Computed values

Within rVV10, SnMoSe4 (space group Cm, No. 8) is found to have a bulk modulus of 36 GPa. 2H-AuAlO2 was studied in r2SCAN, where its mean lattice thermal conductivity at 300 K equals 38.43 W/(m K), its lattice thermal conductivity across the c axis at 300 K equals 40.74 W/(m K), its lattice thermal conductivity along the c axis at 300 K equals 33.80 W/(m K) and its mean lattice thermal conductivity at 300 K with a single isotope of each element equals 38.47 W/(m K). KNaSb2O4 (space group C2) was studied in r2SCAN, where its mean electronic relative permittivity equals 3.536 and its long-wavelength refractive index (mean over directions) equals 1.880. O (space group Cmcm, No. 63) (P = 6 GPa) was studied in LDA, where its volume equals 9.0 Å³/atom.